Simulation summary

When C6Br4O6Ru2 (C2/m) (at 2 GPa) is calculated with r2SCAN+rVV10, the volume is 17.1 Å³/atom. When CaYCu2Ge2 (P-3m1) is calculated with SG4, the DOS near EF (about ±0.2 eV) is 0.537 states/eV per atom, the Hill-averaged shear modulus GH is 50.80 GPa, the Young's modulus (Voigt–Reuss–Hill average) is 124.4 GPa, the single-crystal elastic constant C11 is 180.9 GPa, the single-crystal elastic constant C12 is 40.24 GPa and the single-crystal elastic constant C13 is 49.75 GPa. We ran vdW-DF2 on Sc6AlGaSi4 (C2/m) and found that its DOS near EF (about ±0.4 eV) is 0.612 states/eV per atom. We ran DFT-r2SCAN on InAl2N3 (I-4m2, #119) (at 20 gigapascals) and found that its ΔV/V is -8.595 %.